DFT results

BEEF-vdW gives substitutional mercury on the gallium site in Co2GaY2 [#12] (site fraction 1/6) (remark: doubtful) a net spin moment of the cell of 5.04 μB.

AM05 gives P substituting for O (site 2 of 3) in CsLi2H3O3 [P21/m] (16.7% P) a net spin moment of the cell of 1 μB and a largest spin moment on one atom of 0.084 μB.